Computed values

Formula & System & Functional & Remark & Result \\
\hline
interstitial H in amorphous In2O3 (in cells of 150 atoms) & independent structural model 6 with 150 atoms & r²SCAN + transition-state theory & a learned potential made the glass; the activation energy is too high, to judge by measurements on In-Ga-Zn oxides & log₁₀(D / cm² s⁻¹) in charge state +1 at 100 °C -20.3; log₁₀(D / cm² s⁻¹) in charge state +1 at 200 °C -16.2; log₁₀(D / cm² s⁻¹) in charge state +1 at 300 °C -13.5; log₁₀(D / cm² s⁻¹) in charge state +1 at 400 °C -11.6 \\
V_O in a-Ga-Zn-O (Ga:Zn = 1:5) & independent structural model 6 with 150 atoms & r²SCAN + transition-state theory & a learned potential made the glass; not checked against measurements; corrected for the glass's own relaxation & trap-limited defect diffusivity at 100 °C as log10(D in cm²/s), E_F at the CBM, trapping in charge state 0 -20.7; trap-limited defect diffusivity at 200 °C as log10(D in cm²/s), E_F at the CBM, trapping in charge state 0 -16.1; trap-limited defect diffusivity at 300 °C as log10(D in cm²/s), E_F at the CBM, trapping in charge state 0 -13.1; trap-limited defect diffusivity at 400 °C as log10(D in cm²/s), E_F at the CBM, trapping in charge state 0 -11.2 \\
interstitial H in amorphous In-Ga-Zn-O with an In:Ga:Zn atomic ratio of 10:1:1 & sample mean & r²SCAN + transition-state theory & a learned potential made the glass; the activation energy is too high, to judge by measurements & log₁₀(D / cm² s⁻¹) in charge state +1 at 100 °C -18.3; log₁₀(D / cm² s⁻¹) in charge state +1 at 200 °C -14.7; log₁₀(D / cm² s⁻¹) in charge state +1 at 300 °C -12.4; log₁₀(D / cm² s⁻¹) in charge state +1 at 400 °C -10.8 \\
interstitial H in amorphous In-Sn-Zn oxide (In:Sn:Zn = 1:1:1) & mean over samples & r²SCAN + transition-state theory & a learned potential made the glass; the activation energy is too high, to judge by measurements on In-Ga-Zn oxides & log₁₀(D / cm² s⁻¹) in charge state +1 at 100 °C -18.6; log₁₀(D / cm² s⁻¹) in charge state +1 at 200 °C -15.1; log₁₀(D / cm² s⁻¹) in charge state +1 at 300 °C -12.8; log₁₀(D / cm² s⁻¹) in charge state +1 at 400 °C -11.2 \\